formula	space group	case	functional	remark	result
rhombohedral GeSnC$_2$	R3m	-	PET-MAD-S 1.6 (machine-learned potential)	-	cell volume per atom 14.5 A^3/atom
orthorhombic TaW$_2$MoSe$_8$	Pmm2	neutral W self-interstitial, supercell of 24 atoms	r²SCAN+rVV10	doubtful: the cells may differ in a second way, such as a distortion that only some of them made, so their differences needn't come from the stated change	maximum host-atom displacement 1.001 Å